First-principles data

With r2SCAN+rVV10, we obtain for Cs2AgLaCl6 (Fm-3m) a lowest optical vibration at Γ of -32 cm⁻¹ and a highest vibration at Γ, with the longitudinal shift of 297 cm⁻¹.